At the r²SCAN+rVV10 level, a substrate-free ZrO2 film 8 cation layers thick, cut parallel to the (010) plane of the monoclinic P21/c crystal (bare surfaces) (remark: not checked against measurements) shows an average metal–oxygen bond distance for surface O bonded to 2 cations of 1.99 Å, an average net atomic charge (Bader) of surface oxygen with 2 cation neighbors of -1.24 e, an average metal–oxygen bond distance for surface O bonded to 4 cations of 2.24 Å and an average net atomic charge (Bader) of surface oxygen with 4 cation neighbors of -1.38 e.
According to r²SCAN+rVV10, a substrate-free HfO2 film 5 cation layers thick, cut parallel to the (011) plane of the monoclinic P21/c crystal (bare surfaces) (remark: not checked against measurements) has an average M–O_2c bond length at the higher-vacuum-level surface of 2.03 Å, a Bader charge averaged over O atoms bound to 2 cations on the face of higher vacuum level of -1.29 e, an average M–O_3c bond length at the higher-vacuum-level surface of 2.11 Å and a Bader charge averaged over O atoms bound to 3 cations on the face of higher vacuum level of -1.28 e.
According to r²SCAN+rVV10, a free-standing (001) film of 6 cation layers cut from antipolar orthorhombic (Pbca) Hf0.5Zr0.5O2 (indexed on a 10.0 × 5.2 × 5.1 Å cell, Hf and Zr in alternate planes, at -3% biaxial strain, bare) (remark: not checked against measurements) has an average metal–oxygen bond distance for surface O bonded to 2 cations of 2.00 Å, an average net atomic charge (Bader) of surface oxygen with 2 cation neighbors of -1.27 e, an average metal–oxygen bond distance for surface O bonded to 3 cations of 2.12 Å, an average net atomic charge (Bader) of surface oxygen with 3 cation neighbors of -1.31 e, an average metal–oxygen bond distance for surface O bonded to 4 cations of 2.19 Å and an average net atomic charge (Bader) of surface oxygen with 4 cation neighbors of -1.35 e.